First-principles data

| Compound | Space group | Method | Volume [Å³/atom] |
|---|---|---|---|
| rhombohedral Ti₃Ga₂N₂ | #166 | r2SCAN meta-GGA | 12.7 |